Task: estimate the r²SCAN result for amorphous 2:1:2 indium-gallium-zinc oxide (undefected) (remark: such values missed their lab check; a learned potential made the glass).
Answer: mean size of the quadrupole coupling C_Q of ⁶⁷Zn, highest of 7 quenched samples 24.0 MHz, 1σ spread of the average magnitude of the ⁶⁷Zn nuclear quadrupole coupling constant (C_Q) over 7 quenched structures 1.8 MHz, gallium-71 mean absolute C_Q (average of 7 quenched samples) 16.5 MHz, average magnitude of the ⁷¹Ga quadrupole coupling constant C_Q, minimum of 7 quenched samples 15.6 MHz, gallium-71 mean absolute C_Q (max of 7 quenched samples) 18.4 MHz and sample-to-sample 1σ of the mean ⁷¹Ga quadrupolar coupling strength C_Q, 7 quenched samples 1.0 MHz

Task: estimate the HSE06 on r2SCAN geometries result for the 18 Zn atoms in amorphous 1:2:1 indium-gallium-zinc oxide (melt-quench model no. 8, without defects) (remark: such values missed their lab check; a learned potential made the glass).
Answer: ⁶⁷Zn C_Q magnitude averaged over all sites 27.0 MHz, average absolute nuclear quadrupole coupling constant (C_Q) of ⁶⁷Zn for the 14 sites with 4-fold oxygen coordination 26.6 MHz and average absolute nuclear quadrupole coupling constant (C_Q) of ⁶⁷Zn for the 3 sites with 5-fold oxygen coordination 20.0 MHz

Task: estimate the HSE06 on r2SCAN geometries result for the 12 Zn atoms in amorphous 2:3:1 indium-gallium-zinc oxide (melt-quench model no. 5, without defects) (remark: such values missed their lab check; a learned potential made the glass).
Answer: ⁶⁷Zn C_Q magnitude averaged over all sites 21.6 MHz, average absolute nuclear quadrupole coupling constant (C_Q) of ⁶⁷Zn for the 8 sites with 4-fold oxygen coordination 24.4 MHz and average absolute nuclear quadrupole coupling constant (C_Q) of ⁶⁷Zn for the 4 sites with 5-fold oxygen coordination 16.0 MHz